Calculated properties

With r2SCAN meta-GGA, we obtain for In at the Σ17 (530)[001] symmetric tilt grain boundary in bcc Mo (substituting for Mo 1.9 Å from the boundary plane, one solute atom per 0.87 nm²) (remark: this method missed its lab check) a segregation energy from a substitutional site in bulk Mo (negative if bound) of -0.75 eV. Calculations on scandium at the coincidence-lattice interface of molybdenum (110) with the nitrogen-terminated (111) face of TiN (on the most strongly compressed Mo site, 0.98 nm²/solute, 14:13 matched surface cells, rotated 0.8°, TiN strained by 0.2%/-2.7%) with r2SCAN meta-GGA (remark: not checked against measurements; an idealized interface, with no sites tried inside the TiN) yield a segregation energy from a substitutional site in bulk Mo (negative if bound) of -1.73 eV. With r2SCAN meta-GGA, we obtain for Pd at the coincidence interface of Mo(110) with Ta-terminated WC-type TaN(0001) (substituting on the most open Mo site, one solute atom per 1.05 nm², matched at 15:14 surface cells, rotated by 0.4°, TaN strained by 1.4% and -0.7%) (remark: not checked against measurements; an idealized interface, with no sites tried inside the TaN) a segregation energy from a substitutional site in bulk Mo (negative if bound) of -0.49 eV. Calculations on Ag at the coincidence boundary between Mo (110) and hexagonal wurtzite AlN (000-1) terminated by N (A = 0.84 nm² per solute, coincidence lattice of 6:5 surface meshes, azimuthal rotation 19.5°, AlN strained by 1.4% and -0.6%) with GGA-PBEsol (remark: not checked against measurements; an idealized interface, with no sites tried inside the AlN) yield a segregation energy from a substitutional site in bulk Mo (negative if bound) (most stable site) of -0.94 eV. Calculations on Ti at the coincidence interface of Mo(110) with Ti(0001) (1 solute per 1.05 nm², 15:14 surface unit cell match, twist angle 0.4°, Ti strain 1.4% and -0.6%) with r2SCAN meta-GGA (remark: not checked against measurements; an idealized interface, with no sites tried inside the Ti; the partner has distorted; a lower, rearranged form isn't counted) yield a segregation energy from a substitutional site in bulk Mo (negative if bound) (most stable site) of 0.18 eV. Calculations on Ag at the Mo(110)/β-Si3N4(0001) coincidence interface (solute at the most stable interstitial site, one per 1.05 nm², 15:2 coincidence cell, 19.5° rotation, Si3N4 strained by 3.6% and 1.5%) with r2SCAN meta-GGA (remark: not checked against measurements; an idealized interface, with no sites tried inside the Si3N4) yield a segregation energy from a substitutional site in bulk Mo (negative if bound) of -0.76 eV.